{"compound": "amorphous In-Ga-Zn oxide (In:Ga:Zn = 2:1:1)", "system": "O atom (bonded to 2 Ga and 1 Zn; 2.83 Å from the defect) at interstitial H (charge +1; as a hydroxyl; nearest metals Zn at 2.5 Å, In at 2.5 Å, Ga at 2.7 Å, In at 2.7 Å and In at 2.9 Å)", "method": "LAK on r2SCAN geometries", "remark": "such values missed their lab check; a learned potential made the glass; includes a lasting rearrangement of the glass", "¹⁷O C_Q [MHz]": -4.91}
{"compound": "bare Ru(0001)", "system": "band of the antisymmetric N-H stretch of NH2 bonded to two Ru (2 modes per cell) at the reacting site after the step N2H4 → NH2* + NH2* (N2H4 dissociates at its N-N bond), 1.0 nm² cell", "method": "DFT (PBEsol)", "remark": "such values missed their lab check in r2SCAN+rVV10; the product may have lower forms", "mean harmonic wavenumber weighted by IR intensity [1/cm]": 3411}
{"compound": "wurtzite AlN", "space_group": "P63mc", "system": "Ga on Al's site next to Mg on Al's site, charge 0, spin 1/2, about Cs symmetry, nucleus: Ga with 4 N at 1.92 to 1.96 Å, part of the defect, 1.96 Å from the atom with the most spin", "method": "PBEsol on HSE06 geometries", "remark": "the isotropic part lacks core polarization", "isotropic hyperfine parameter a(⁶⁹Ga) [MHz]": -59.7, "⁶⁹Ga anisotropic hyperfine parameter b (A∥ = a + 2b) [MHz]": 3.21}
{"compound": "(0001) surface of β-Si3N4 bearing 6.0 NH2 and 6.0 NH per nm²", "system": "one impact of a neutral 50 eV Ar atom, incident along the normal, on a line that passes 1.55 Å from H 0.1 Å above the top and 0.40 Å from H 0.8 Å below the top, slab at 0 K, depths below the host's highest atom, negative above it", "method": "r2SCAN molecular dynamics", "remark": "one trajectory, not a mean", "depth of the projectile at t = 23.1 fs [Å]": 0.50, "depth of the projectile at t = 30.2 fs [Å]": 1.09, "depth of the projectile at t = 65.7 fs [Å]": 1.76, "depth of the projectile at t = 105.5 fs [Å]": 0.64, "depth of the projectile at t = 146.9 fs [Å]": -1.18, "depth of the projectile at t = 171.7 fs [Å]": -2.35}
{"compound": "interstitial H close to the interfaces between SiO2 and both polar basal faces of 4H-SiC (model 3)", "system": "3.1 Å into the amorphous SiO2 from interface 1, the Si face, (0001), of 4H-SiC against SiO2, bonded to 1 O at charge +1, bonded to 1 Si at charge -1", "method": "TASK", "remark": "one site in one model; a metastable level in HSE06; its rebonding leaves an atom further out short of a bond; the defect moves or rebonds away from this site; its depth differs with its charge; the same calculation in HSE06 missed its lab check", "(+1/0) charge transition level above the VBM of 4H-SiC [eV]": 1.11}
{"compound": "amorphous La2Si2O7", "system": "one triplet O2 molecule, at one cell's lowest site, centred 2.32 Å from the nearest atom of the undisturbed glass, closest contact O to O 2.76 Å", "method": "r2SCAN+rVV10", "remark": "not checked against measurements; a learned potential made the glass; bonds of the glass change; the search can miss sites where the gas takes an electron or reacts", "incorporation energy relative to the isolated gas species (negative if bound) [eV]": 0.06, "solution-energy zero-point correction ΔE_ZPE [eV]": 0.04}
{"compound": "silanol-terminated SiO2 (α-cristobalite, (101) face) with 4.9 single ≡Si–OH sites per nm²", "system": "B atom (in BCl; bonded to Cl, and to 2 O of the surface) of the adsorbed product of the step O-H* + O-BCl2* → (O)2BCl* + HCl (earlier: BCl3 binds at O-H and loses Cl as HCl), coverage 0.61 per nm²", "method": "PBEsol ΔSCF on r2SCAN+rVV10 geometries", "remark": "its lab check passed, but had no case like this; the product may have lower forms", "B 1s binding energy (referenced to the vacuum level of the adsorbate-free surface, calibrated to one measured line) [eV]": 199.30}
{"compound": "centrosymmetric tetragonal P42/nmc HfO2 with S on 3.12% of the anion positions", "system": "stress-free, Hf32O62S2 cell", "method": "r2SCAN+rVV10", "remark": "the tetragonal cell is distorted, and is tetragonal only on average", "effective coordination number of hafnium": 6.6, "mean interatomic distance from Hf to its bonded neighbors [Å]": 2.139, "effective coordination number of oxygen": 3.4, "mean interatomic distance from O to its bonded neighbors [Å]": 2.139, "effective coordination number of sulfur": 3.9, "mean interatomic distance from S to its bonded neighbors [Å]": 2.550}
{"compound": "zinc-blende aluminum arsenide", "space_group": "F-43m, no. 216", "system": "oxygen-on-arsenic substitution (O(As)), net spin 0 μB at charge +1 and 1 μB at charge 0", "method": "DFT (r2SCAN)", "remark": "other motions may carry the capture; such barriers missed their lab check, and real ones can be far lower", "nonradiative electron capture barrier in the Marcus approximation, charge state +1 before capture [eV]": 0.03}
{"compound": "Al_Se in free-standing monolayer 1T-PtSe2", "method": "r2SCAN+rVV10", "remark": "depends on the cell's size; a lower bound, as the guest's own compounds aren't counted; not checked against measurements", "E^f(q = 0) at the Pt-rich limit, Al chemical potential set by bulk fcc Al [eV]": 0.53, "E^f(q = 0) at the Se-rich limit, Al chemical potential set by bulk fcc Al [eV]": 1.06}
{"compound": "bare w-ZnO(10-10)", "system": "ordered monolayer of the thiol C2H6S (R-SH → RS* + H*, R = ethyl, H* on a surface anion), 3.98 molecules per nm², 2 per cell", "method": "optB88-vdW on rev-vdW-DF2 geometries", "remark": "not checked against measurements", "energy of reaction per attached molecule starting from the unfunctionalised substrate and the gas (negative if downhill) [eV]": -2.07}
{"compound": "alpha-Al2O3", "space_group": "R-3c", "system": "interstitial Mn, charge +3, 2 unpaired electrons", "method": "DFT (r2SCAN)", "Mn-O bond length (6 nearest O atoms) [Å]": 1.91, "Mn–O stretching force constant for the 6 nearest O neighbors [eV/Å²]": 11.3, "Mn-Al bond length (2 nearest Al atoms) [Å]": 2.26, "Mn–Al stretching force constant for the 2 nearest Al neighbors [eV/Å²]": 10.6}
{"compound": "bare Co(0001)", "system": "N atom (bonded to 2 H and C, and to Co of the surface) of intact adsorbed BuNH2, coverage 1.19 per nm²", "method": "r2SCAN ΔSCF on r2SCAN+rVV10 geometries", "remark": "its lab check passed, but had no case like this", "N 1s BE (vs. EF, one-point calibration to experiment) [eV]": 399.62}
{"compound": "splitting of the silicon model compound Si(SiH3)2(OH)-SiH3 at the Si-Si bond by the OH⁻ anion in water", "system": "no further explicit waters, etchant at 1 mol/L, associative path", "method": "ωB97M-V/C-PCM//B3LYP-D4", "remark": "this method missed its lab check; with so few waters the separated reactants lie too high, so the etchant seems too reactive", "Gibbs energy ΔG of the post-reactive complex relative to the reactants at infinite separation (25 °C) [kJ mol⁻¹]": -144.5}
{"compound": "isolated Zr adatom at the A step of stepped Hf(0001) (square microfacet)", "method": "r2SCAN+rVV10", "remark": "this method missed its lab check on barriers; the slab's magnetism may be an artefact", "diffusion barrier for hopping along the lower step edge [eV]": 0.581, "step-edge crossing barrier for a downward hop, referenced to the adatom at the upper edge [eV]": 1.631, "push-out barrier for step descent, from the upper edge [eV]": 0.682}
{"compound": "distorted form of the adsorbate-free c-TaN(100) surface", "system": "Hf atom (bonded to 4 N, and to N of the surface) of intact adsorbed Hf(NMe2)4, coverage 0.65 per nm²", "method": "r2SCAN on r2SCAN+rVV10 geometries", "remark": "the thin slab distorts; the surface is metastable, as it has a lower form", "atoms-in-molecules (AIM) charge on Hf in the ground state [e]": 2.30, "Bader charge of Hf with the core hole (hole charge included) [e]": 2.06, "adsorbate Bader electron gain in the core-hole state (overstates charge transfer)": 1.06}